Simulation summary

## W4SeTe7 [Pm]
DFT (LDA) results
theoretical width of the largest electronic gap close to EF: 0.740 eV
theoretical energy separation between the highest filled and lowest empty states: 0.740 eV

## HfZrGeSnO8 [I-4], neutral H interstitial, 24-atom cell, from the pure elements
rev-vdW-DF2 results
remark: doubtful: it includes the strain energy of another functional's geometry
ΔEf: 2.9 eV

## lanthanum yttrium chloride (LaYCl6) [P-6]
DFT-PBE results
bulk modulus: 35 GPa

## cubic diamond (carbon), (111) slab, hydrogen-terminated film, 10.3 Å thick
DFT-PBEsol results
film thickness t between the outermost non-hydrogen atom centers: 8.680 Å
minimum pair distance r_min (H atoms omitted): 1.530 Å

## titanium niobium aluminum carbide (TiNb3Al2C2) [P3m1], boron-for-carbon substitution (next to 6 Nb), 1 of 8 replaced
DFT-r2SCAN results
lattice constant a: 3.093 Å
cell parameter along the c axis: 13.93 Å
average bond length at the dopant site (6 nearest neighbors): 2.206 Å
relative change in volume per atom: 0.561 %

## Ni20B6Sn3 [Fm-3m], neutral nickel vacancy (3-fold site), 29 atoms per supercell, pure elements as reference
WC results
remark: doubtful: it includes the strain energy of another functional's geometry
ΔEf: 1.6 eV

## molybdenum tin silicide (MoSnSi) [P3_212], (0001) slab, film thickness 7.0 Å
DFT-r2SCAN results
work function: 4.3 eV

## K3P (tripotassium phosphide) [P6_3/mmc], (0001) slab, film thickness 9.7 Å
DFT-PBEsol results
valence band maximum below the vacuum level: 2.0 eV

## indium aluminum nitride (InAl3N4) [Cm], neutral interstitial hydrogen atom, 32 atoms per supercell, pure elements as reference
DFT-PBE results
remark: doubtful: it includes the strain energy of another functional's geometry
ΔEf: 2.5 eV

## IrSi (iridium monosilicide) [P2_13], aluminum-for-iridium substitution, 1 of 16 replaced
DFT-PBEsol results
lattice constant a: 4.750 Å
average bond length at the dopant site (13 nearest neighbors): 2.732 Å
relative change in volume per atom: 1.303 %

## CuAu-ordered InGaSb2, neutral antimony vacancy, 32 atoms per supercell, pure elements as reference
DFT-PBE results
ΔEf: 2.2 eV

## Zn5Se4Te (11-20) surface [R3m], film thickness 8.0 Å
DFT (LDA) results
⟨dNN⟩: 2.392 Å
height difference between the highest and lowest nuclei in the film: 6.993 Å
minimum interatomic distance: 2.359 Å

## RhAl3 intermetallic [P4/mmm], (110) slab, film thickness 4.0 Å
DFT-PBE results
surface energy per unit area: 1.4 J m⁻²

## yttrium ruthenium silicide (YRu2Si2) [I4/mmm]
DFT-PBE results
D(E) averaged from about 0.4 eV below to about 0.4 eV above EF: 0.477 states/eV per atom

## tin lead sulfide (SnPbS2) [P4/mmm]
DFT-PBE results
crystal density: 6.199 g/cm3
⟨dNN⟩: 2.966 Å
mean separation ⟨d⟩ between lead and its 6 closest neighbors: 2.967 Å
mean separation ⟨d⟩ between tin and its 6 closest neighbors: 2.967 Å
experimental value: SnPbS2 (teallite, GeS type, Pnma): density 6.501 g/cm³ (298 K, X-ray diffraction)

## AlB3As4 [P-43m]
DFT-PBEsol results
ΔEf: 0.1 eV atom⁻¹

## Te [P3121], I substituting for Te, 1 in 27
SevenNet-l3i5 (machine-learned potential) results
substitution energy E_sub: -0.1 eV

## platinum chromium antimonide (PtCrSb2), film, in (10-10) orientation,, ≈7 Å thick, Sb → P substitution at the outermost Sb sites
DFT-PBEsol results
net magnetic moment μ: 0.8 μB per atom

## Sn2GeSiO8 [C2/m], neutral silicon on the tin site, 36 atoms per supercell, pure elements as reference
DFT-r2SCAN results
remark: doubtful
ΔEf: -2.5 eV

## tin germanide (Sn3Ge5) [R3m]
DFT-PBE results
D(E) averaged from about 0.4 eV below to about 0.4 eV above EF: 0.090 states/eV per atom

## Nb3Co8 intermetallic [C2/m], (100) slab, film thickness 8.0 Å
DFT-PBE results
⟨dNN⟩: 2.464 Å
height difference between the highest and lowest nuclei in the film: 7.268 Å
minimum interatomic distance: 2.406 Å

## stishovite (SiO2) [P42/mnm], (100) surface, 10.5 Å film
DFT-PBEsol results
valence band maximum below the vacuum level: 8.6 eV
experimental value: SiO2 (amorphous): ionisation energy 9.4 eV

## NbTaMo2 intermetallic [Fm-3m], (110) slab, film thickness 6.8 Å
DFT-PBEsol results
work function: 4.7 eV

## 1T-chromium ditelluride, nanosheet, number of layers: 3
DFT (LDA) results
work function: 5.3 eV

## InAlAsSb (11-20) surface [P3m1], film thickness 8.6 Å
DFT-r2SCAN results
valence band maximum below the vacuum level: 5.3 eV

## NdS [Fm-3m], neutral Nd vacancy, 32-atom cell
DFT-PBEsol results
average outward displacement of the defect's nearest neighbors: 0.010 Å
max. displacement of host atoms: 0.025 Å

## SnCaZn2Hf4O12 [Immm]
HSE06@PBE results
theoretical energy gap: 4.7 eV

## WMoSeTe3 [P3m1], bismuth-for-tellurium substitution (site 1 of 3), 1 of 12 replaced
rev-vdW-DF2 results
remark: doubtful
substitution energy E_sub: 1.4 eV

## 3R-MoSSe, nanosheet, 1 monolayer
DFT (LDA) results
remark: doubtful
CBM effective mass: 0.54 m_0

## BP [P63/mmc], sheet, 1 layer
DFT (LDA) results
valence band maximum below the vacuum level: 5.3 eV

## magnesium zinc telluride (MgZnTe2) [R3m], (11-20) slab, film thickness 4.4 Å
DFT-PBE results
theoretical energy gap: 3.0 eV

## scandium platinum silicide (Sc2Pt3Si2) [Pbam], (010) slab, film thickness 8.7 Å
vdW-DF-cx results
work function: 3.5 eV